DFT results

SevenNet-l3i5+D3(BJ) (machine-learned potential) gives the (11-20) face of rhombohedral ordered Cd0.5Zn0.5Te (R3m) (thickness t = 4.4 Å) a surface energy σ of 0.31 J m-2.

DFT-PBEsol gives the (11-20) face of hexagonal RuPt (P-6m2) (thickness t = 9.6 Å) a surface energy σ of 2.78 J m-2.

DFT-PBEsol gives the (111) face of cubic Cs2HfCl6 (Fm-3m) (thickness t = 17.8 Å) a surface energy σ of 0.06 J m-2.

SevenNet-l3i5 (machine-learned potential) gives the (010) face of orthorhombic ordered Zr0.5Ti0.5Si (Pmn21) (thickness t = 6.7 Å) a surface energy σ of 2.20 J m-2.

DFT-PBEsol gives the (001) face of rock-salt HfN (Fm-3m) (thickness t = 20.4 Å) (remark: doubtful: it includes the strain energy of another functional's geometry) a surface energy σ of 1.78 J m-2.

DFT (LDA) predicts that the (100) face of VO2(R) (thickness t = 9.2 Å) (remark: doubtful: it includes the strain energy of another functional's geometry) has a surface energy σ of 1.09 J m-2.

DFT-PBE predicts that the (100) surface of LaY3P4 (I4/mmm) (14.4 Å film) has a surface energy σ of 0.65 J m-2.

MACE-MPA-0 (machine-learned potential) predicts that the (100) face of monoclinic Zr6CN5 (C2/m) (thickness t = 14.5 Å) has a surface energy σ of 2.35 J m-2.